Simulation summary

With DFT (r2SCAN), we obtain for AgZn2AlTe4 (I-42m, #121) an implicit (volume expansion) part of the temperature derivative of the energy gap at 300 K of -0.11 meV/K, a band gap shift due to zero-point lattice expansion of -17 meV and a thermal expansion contribution to the band gap renormalization at 300 K (including zero-point expansion) of -39 meV. Calculations on CaSc2O4 (Pnma, #62) with DFT (r2SCAN) yield a fixed-lattice el-ph contribution to dE_g/dT at 300 K of -0.32 meV/K, an electron-phonon zero-point renormalization of the band gap (fixed lattice) of -470 meV and a vibrational correction to the static bandgap at 300 K without lattice expansion of -507 meV. With DFT (r2SCAN), we obtain for kesterite Ag2ZnSnTe4 a fixed-lattice el-ph contribution to dE_g/dT at 300 K of -0.08 meV/K, an electron-phonon zero-point renormalization of the band gap (fixed lattice) of -16 meV and a vibrational correction to the static bandgap at 300 K without lattice expansion of -31 meV. Calculations on PtGeSe (Pca2_1, #29) with DFT (r2SCAN) yield a temperature coefficient of the band gap at 300 K of -0.34 meV/K, an energy gap shift due to zero-point motion of -51 meV, a ΔEg at 300 K relative to the static-lattice gap of -123 meV, an Eg(300 K) − Eg(0 K) of -72 meV and an orientationally averaged clamped-ion permittivity of 19.10.